HfSn in No. 166 | MACE-MPA-0 (machine-learned potential) | ΔE_f -0.21 eV atom⁻¹
AgBr4Cu3 in No. 215 | PBEsol | ΔE_f -0.34 eV atom⁻¹
GeIr3PtSi3 in No. 6 | MACE-MPA-0 (machine-learned potential) | volume per atom 15.0 A^3/atom
SiC (silicon carbide) in No. 156 | GW (G0W0 from PBEsol) | computed energy gap 2.59 eV; vs measured: SiC (4H, P63mc): band gap = 3.26 eV (indirect)
MgMnO2 in No. 123 | PBEsol (remark: not the ground state) | density ρ 4.527 g/cc | ⟨d_NN⟩ 2.002 Å | unit-cell edge length a 3.758 Å | unit cell dimension c 2.889 Å | average Mn-site bond length (4 nearest neighbors) 1.879 Å
S8Sn3Zr, two-dimensional (2D) nanosheet, both in-plane lattice constants changed by +2.4% | PET-MAD-S 1.6 (machine-learned potential) | strain energy E_s 12.51 meV per atom | mean in-plane stress (σ_xx + σ_yy)/2 (negative in compression) 2.040 N/m
HfNbSi2 in Immm | PBEsol | frequency of the lowest Γ-point optical mode (negative values denote imaginary frequencies) 64.81 1/cm
WMoO6 in P21/m, -1% uniaxial strain along [001] | rev-vdW-DF2 | average electron effective mass 0.52 mₑ